formula  system  functional  remark  result
H-covered Si(001)-2×1  reaction GeH3SiH3(g) + H* → GeH3* + SiH4(g) (exchange with a surface group; the molecule's Ge atom gives one of its own H atoms to the leaving group, and takes the surface's) at a surface Ge atom next to Ge, 2.36 nm² cell  transition-state theory on HSE06-D3(BJ)//r2SCAN+rVV10 with a ωB97M-V cluster correction  not checked against measurements  log_10 k(800 °C) for barrier crossing by the adsorbed reactant (k in s⁻¹) 5.6; log_10 k(1000 °C) for barrier crossing by the adsorbed reactant (k in s⁻¹) 6.9
clean Pt(111)  reaction HfCl4 → HfCl3* + Cl* (dissociative adsorption), surface supercell of 1.07 nm²  transition-state theory on r2SCAN+rVV10  this method missed its lab check on barriers; its electronic state is in doubt  base-10 logarithm of the rate constant (s⁻¹) at 100 °C, with the adsorbed state as the initial state 8.3; base-10 logarithm of the rate constant (s⁻¹) at 200 °C, with the adsorbed state as the initial state 9.2; base-10 logarithm of the rate constant (s⁻¹) at 300 °C, with the adsorbed state as the initial state 9.8; base-10 logarithm of the rate constant (s⁻¹) at 400 °C, with the adsorbed state as the initial state 10.2
clean Si(001)-2×1, with its top layer of As  reaction P (adatom) + As (top layer) → P (top layer) + As (adatom) (an adatom's exchange into the top layer), 2.36 nm² cell  transition-state theory on HSE06-D3(BJ)//r2SCAN+rVV10  not checked against measurements  common logarithm of the reaction rate constant over the barrier (s⁻¹) at T = 400 °C 6.1; common logarithm of the reaction rate constant over the barrier (s⁻¹) at T = 600 °C 7.6; common logarithm of the reaction rate constant over the barrier (s⁻¹) at T = 800 °C 8.6; common logarithm of the reaction rate constant over the barrier (s⁻¹) at T = 1000 °C 9.2
Si(100)-(2×1), with one Cl on each dimer atom  etch step (*Ge)SiCl3 + Cl(g) → *Ge• + SiCl4(g) (Cl• breaking the last Si-Ge back bond, from the Si side; once the site has reacted with 2 Cl2; Ge in place of three of the site's Si neighbours), 1.18 nm² cell  transition-state theory on HSE06-D3(BJ)//r2SCAN+rVV10 with a ωB97M-V cluster correction  r2SCAN+rVV10 missed its lab check on barriers; a lower path may exist; includes the strain of a crowded layer; semilocal DFT tends to lower or remove radicals' barriers  base-10 logarithm of the forward rate constant in s⁻¹ at 25 °C, with the adsorbed state as the initial state -0.5; base-10 logarithm of the forward rate constant in s⁻¹ at 250 °C, with the adsorbed state as the initial state 5.2